With DFT-LDA, we obtain for PbLaO2F (P21/m) a hole mass (harmonic mean over directions) of 1.258 m_e.
With HISS, we obtain for CsTlK2I4 (P2/m) (remark: doubtful) a hole mass (harmonic mean over directions) of 1.995 m_e.
With MS0, we obtain for Li2TaNbO6 (Imm2) a hole mass (harmonic mean over directions) of 1.652 m_e.
With r2SCAN meta-GGA, we obtain for MgBeSe2 (I-42d) a hole mass (harmonic mean over directions) of 0.568 m_e.
With PBEsol+D3(BJ), we obtain for Ga2BAlN3P (Pm) a hole mass (harmonic mean over directions) of 0.425 m_e.
Calculations on KAlPH (P63mc) with DFT (PBEsol) (remark: doubtful) yield a hole mass (harmonic mean over directions) of 2.145 m_e.
Calculations on Na2MnSnCl6 (R3) with HISS yield a hole mass (harmonic mean over directions) of 0.932 m_e, a shear modulus (Hill average) of 11.02 GPa, a Young's modulus (Hill average) of 29.40 GPa, an elastic constant C11 of 43.91 GPa, an elastic constant C12 of 22.44 GPa and an elastic constant C13 of 23.17 GPa.
Calculations on Ga3B4P7 (I-4m2) with HLE16 yield a hole mass (harmonic mean over directions) of 0.307 m_e.
Calculations on Na2AuCuSe2 (C2/m) with r2SCAN meta-GGA (remark: doubtful) yield a hole mass (harmonic mean over directions) of 0.387 m_e.
With vdW-DF, we obtain for LuInP2O8 (I-4m2) (remark: doubtful) a hole mass (harmonic mean over directions) of 2.867 m_e.
With r2SCAN meta-GGA, we obtain for Ba2MgAl2O6 (R-3m) a hole mass (harmonic mean over directions) of 1.234 m_e and a highest zone-centre vibration of the computed cell of 913.6 cm⁻¹.
Calculations on Li4Br2IClF4 (Amm2) with HSE06 hybrid DFT (remark: doubtful) yield a hole mass (harmonic mean over directions) of 1.024 m_e.
With DFT (PBEsol), we obtain for Ba4Tl3InSb4 (Cm) a hole mass (harmonic mean over directions) of 0.397 m_e, a shear modulus (Hill average) of 17.08 GPa, a Young's modulus (Hill average) of 43.37 GPa, a highest zone-centre vibration of the computed cell of 127.6 cm⁻¹, an energy of mixing from BaTlSb and BaInSb in the P63mc structure of 1.353 meV/atom and a Poisson's ratio (Hill average) of 0.269.
With r2SCAN meta-GGA, we obtain for NaInPbO4 (I-4) a hole mass (harmonic mean over directions) of 1.290 m_e.
With DFT-LDA, we obtain for MgCd2AsClI2 (Pm) (remark: doubtful) a hole mass (harmonic mean over directions) of 0.305 m_e.
With HISS, we obtain for NaAlSnS4 (I-4) (remark: doubtful) a hole mass (harmonic mean over directions) of 1.101 m_e.
With DFT (PBEsol), we obtain for KLiS (P-6m2) (remark: doubtful) a hole mass (harmonic mean over directions) of 1.143 m_e.
Calculations on MgBeCd4Se2Te4 (C2) with optB88-vdW yield a hole mass (harmonic mean over directions) of 0.225 m_e.
Calculations on Mg2Cd2SeS3 (Pmm2) with DFT-LDA yield a hole mass (harmonic mean over directions) of 0.455 m_e and an energy of mixing from MgCdS2 and MgCdSe2 in the Pmmn structure of 13.23 meV/atom.
With HISS, we obtain for AgHfVO5 (C2/c) (remark: doubtful) a hole mass (harmonic mean over directions) of 3.735 m_e.
Calculations on AgCNTe (Pnnm) with r2SCAN meta-GGA yield a hole mass (harmonic mean over directions) of 0.477 m_e.
With r2SCAN meta-GGA, we obtain for SnCdS2 (C2) (remark: doubtful: it relaxed to a cell whose proportions differ from the given one's by over 8%) a hole mass (harmonic mean over directions) of 0.560 m_e.
Calculations on In4AlP2As3 (R3m) with DFT (PBEsol) (remark: doubtful: the gap is so narrow that the bands may be inverted) yield a hole mass (harmonic mean over directions) of 0.066 m_e.
Calculations on CdMg5S5Se (P3m1) with DFT (PBEsol) yield a hole mass (harmonic mean over directions) of 0.659 m_e, a shear modulus (Hill average) of 17.29 GPa, a Young's modulus (Hill average) of 47.05 GPa, an elastic constant C11 of 81.40 GPa and an elastic constant C12 of 48.28 GPa.